{"formula": "monoclinic TaSn2S6", "sg": "C2/m", "xc": "HSE06+D3(BJ)", "theoretical band gap [eV]": 0.00}
{"formula": "trigonal SnW2O8", "sg": "P-3m1", "xc": "HSE06+D3", "theoretical band gap [eV]": 5.77}